ordered ZrS0.5Se1.5 in P3m1 by GLLB-SC → hole mass (harmonic mean over directions) 0.311 m_e
CaC2-type barium peroxide by PBE+D3 → hole mass (harmonic mean over directions) 3.021 m_e